β-Si$_{3}$N$_{4}$(10$\bar{1}$0) (NH$_{2}$: 4.5 nm⁻², NH: 4.5 nm⁻²), band of the N-H stretch of weakly hydrogen-bonded NH bonded to Hf and Si (one mode per cell) at the reacting site after the step N-H* + Hf(NMe2)4 → N-Hf(NMe2)3* + HNMe2, 1.3 nm² cell by GGA-PBEsol (remark: the product may have lower forms) => mean bond distance of the stretching bonds 1.027 Å
β-Ga2O3 in C2/m, Hf on Ga's site next to Mg on Ga's site, charge +1, spin 1/2, on the Ga site with 6 O at a mean 2.00 Å and the Ga site with 6 O at a mean 2.00 Å, about C1 symmetry, nucleus: Ga with 6 O at 1.93 to 2.09 Å, 2.09 Å from the atom with the most spin by PBEsol on HSE06 geometries => ⁶⁹Ga nuclear quadrupole coupling eQV_zz/h 12.9 MHz, N↑ − N↓ in the atom's Voronoi cell -0.005 electrons
carbon in Fd$\bar{3}$m, No. 227, carbon self-interstitial (C$_{\mathrm{i}}$), charge -2, Cs symmetry, local vibrational mode: the 2nd highest of 3 found about its light atoms by r²SCAN (remark: the structure may be metastable in r2SCAN) => change in harmonic wavenumber when the defect's carbon-12 atom is replaced by carbon-13 -9.8 cm^-1, harmonic isotopic shift Δν relative to ¹²C on ¹³C labeling of a single site 1.33 Å from the C of the defect -33.4 cm^-1
gaseous CoCp(CO)(SMe2), name: carbonyl(cyclopentadienyl)(dimethyl sulfide)cobalt by ωB97M-V//ωB97X-D3(BJ) (remark: not checked against measurements; the double hybrid and the other functionals disagree; a ground state's spin is unsure; spin-contaminated) => AEA to a weakly bound anionic complex of fragments 0.58 eV
the transition state of the gas-phase ligand exchange Rh(C2H5)2Cl + Zn(C2H5)2 → Rh(C2H5)3 + Zn(C2H5)Cl, singlet path by ωB97X-D3(BJ) => bond-forming Zn···Cl distance 4.41 Å, forming-bond Zn-Cl Mayer BO 0.00
α-cristobalite SiO2(101) with 4.9 OCH3 per nm², Cl atom (in CH3AlCl; bonded to Al) of reacted AlMe2Cl (split into CH3AlCl (on O) and C2H6 (with CH3 from the slab, with no bond to the surface)), coverage 0.61 per nm² by r2SCAN on r2SCAN+rVV10 geometries (remark: other products may be lower) => Bader effective charge of chlorine in the ground state -0.82 e, Cl Bader charge (core-hole state, incl. hole charge) 0.01 e, change in adsorbate Bader electron population from the ground state to the core-hole state (overestimates electron transfer) 0.09
a-In-Zn-O (cation ratio In:Zn = 1:1), O atom (bonded to 2 In and 2 Zn; 3.85 Å from the defect) at an O vacancy (charge +2; the missing O was bonded to 2 In and 2 Zn; nearest metals Zn at 2.4 Å, In at 2.5 Å, Zn at 2.7 Å, In at 2.8 Å and Zn at 2.9 Å) by r²SCAN (remark: such values missed their lab check; a learned potential made the glass) => ¹⁷O quadrupole coupling constant (C_Q) -1.95 MHz, asymmetry η$_{Q}$ of the quadrupole coupling tensor 0.53
amorphous HfO2 with 6.7 OH per nm², band of the skeletal bend at Hf bonded to six O (mixed with the skeletal bend at Hf bonded to Cl and six O; antisymmetric Hf-O stretch of OH bonded to two Hf; one mode per cell) at the reacting site after the step O-H* + O-HfCl3* → (O)2HfCl2* + HCl (earlier: HfCl4 binds at O-H and loses Cl as HCl), 1.2 nm² cell by GGA-PBEsol (remark: not checked against measurements; one small patch, and a learned potential made the glass; the product may have lower forms; less sure, as it couples to atoms that were held) => surface-normal component of the infrared intensity per cell 2.2 km/mol
bare wurtzite ZnO(10-10), ordered monolayer of the carboxylic acid C13H26O2 (R-COOH → RCOO* + H*, R = dodecyl, H* on a surface anion), 4.47 molecules per nm², 3 per cell by rev-vdW-DF2 => number of gauche dihedrals in the tail chains 0 per cell, average number of bonds to the surface 1.33 per molecule, average length of the bonds between the molecule's oxygen and surface zinc 1.97 Å
B on Ti's site in amorphous TiB2, mean over sites by r²SCAN (remark: not checked against measurements; a learned potential made the glass; some hops don't start from their lowest state; some hops differ from the host atom's; only 2 sites gave a value; sites were chosen for an easy hop of the host's atom) => attractive interaction energy with a neighbouring Ti vacancy (negative if repulsive) 0.07 eV
boron adatom on osmium (0001) by GGA-PBEsol (remark: the same calculation in r2SCAN+rVV10 missed its lab check on barriers) => adatom migration barrier for hopping in the most favorable direction 0.620 eV
SiO$_{2}$ on the polar planes of GaN, Ga atom (bonded to 2 N at 1.86 to 1.88 Å and 1 O at 1.91 Å; 1.8 Å from the defect's centre; 1.0 Å into the GaN from the interface at the Ga face (0001) of GaN) at an N vacancy (charge +3; 1.3 Å into the GaN from the interface at the Ga face (0001) of GaN) in a stack by HSE06 ΔSCF (remark: atoms' shifts narrowly missed their lab check; one small model of the interface; includes a wider rearrangement of the stack; atoms move off their sites; not converged with the cell's size) => Ga 2p core-level shift relative to the mean binding energy inside defect-free GaN 2.59 eV
a-Si:H with C_H = 10 at.% (simulation cell: H$_{12}$Si$_{108}$), reaction Si-Si + HCl → Si-Cl + H-Si of one molecule with one Si-Si bond, at one 2.29 Å bond picked for a low transition state, with the attacked Si bonded to 4 Si, and the leaving Si to 4 Si at angles of 62°, 111° and 138° to the bond by PBE0-D3(BJ) on r2SCAN+rVV10 geometries (remark: barely checked against measurements; a learned potential made the glass; probably about 0.2 eV too low, to judge by coupled cluster on molecules; the attacked bond doesn't fully break) => activation energy E$_{a}$ from the lowest-energy pre-reaction state at the bond 0.18 eV
zero-bias junction of FE HfO$_{2}$(001) (Pca2_1) with N-terminated ZrN(111) on both sides, 8 cation planes thick, rock-salt ZrN strained to fit the film, abrupt single-domain model, polarization counted from cubic fluorite by LDA on r2SCAN+rVV10 geometries (remark: the same calculation in HSE06 missed its lab check; the electrode is strained by up to 6.9%; an electrode reconstructed) => φ$_{Bp}$ at the interface where P points from the film into the electrode 0.80 eV
silicon in Fd$\bar{3}$m, No. 227, palladium interstitial at the 90° Shockley partial, Burgers vector 1/6⟨112⟩, line along ⟨110⟩, glide plane (111), core structure: glide set, with the single-period reconstruction, one defect per 15.4 Å of line by r²SCAN => distance between Pd and its closest neighboring atom at the core, charge 0 2.43 Å, Löwdin atomic charge of Pd at the dislocation core (defect charge state 0) 0.42 e, distance of the lowest-energy site from the dislocation core centre, charge state 0 1.2 Å, excess Voronoi volume of its most stable site in the clean dislocation core, for charge state 0 2.9 %
a-Ga-Zn-O (cation ratio Ga:Zn = 2:1), O atom (bonded to 1 Ga and 2 Zn; 3.78 Å from the defect) at an O vacancy (charge 0; the missing O was bonded to 2 Ga and 1 Zn; nearest metals Ga at 1.5 Å, Ga at 1.6 Å, Zn at 3.3 Å, Ga at 3.3 Å and Ga at 3.5 Å) by LAK on r2SCAN geometries (remark: such values missed their lab check; a learned potential made the glass; the sign means little, as η is near 1) => ¹⁷O quadrupole coupling constant (C_Q) -4.09 MHz